DFT results

Al2 Ge2 Y1 [P-3m1], (0001) slab, Al termination above Ge | r²SCAN | scalar surface stress ½ Tr f (positive if tensile) 2.1 N/m
hexagonal Laves phase MgIr<sub>2</sub>, (10-12) slab, Mg termination above 2 Ir, Mg and Ir | r²SCAN | scalar surface stress ½ Tr f (positive if tensile) 1.7 N/m
As1 Pd1 Sr1 [P6<sub>3</sub>/mmc], (10-12) slab, PdAs termination above 2 Sr | r²SCAN | scalar surface stress ½ Tr f (positive if tensile) 0.4 N/m
Mn1 Pd1 Sb4 [P2/m], (110) slab, 2 Sb termination above MnPd | r²SCAN | scalar surface stress ½ Tr f (positive if tensile) -0.3 N/m
Ni4 Zn1 Zr1 [F-43m], (100) slab, a half-occupied layer of Zn termination above 2 Ni | r²SCAN | scalar surface stress ½ Tr f (positive if tensile) 1.8 N/m
Ta1 Zn2 [P6<sub>3</sub>/mmc], (10-10) slab, a half-occupied layer of Zn termination above 2 Zn and Ta<sub>2</sub>Zn | r²SCAN | scalar surface stress ½ Tr f (positive if tensile) 2.1 N/m
Mn3 Nb2 Ni1 [P6<sub>3</sub>/mmc], (0001) slab, a half-occupied layer of Ni termination above Nb | r²SCAN | scalar surface stress ½ Tr f (positive if tensile) -0.9 N/m
Ge1 Nb9 Ni4 [I4/mcm], (100) slab, a half-occupied layer of NbGe termination above Nb | r²SCAN | scalar surface stress ½ Tr f (positive if tensile) 3.1 N/m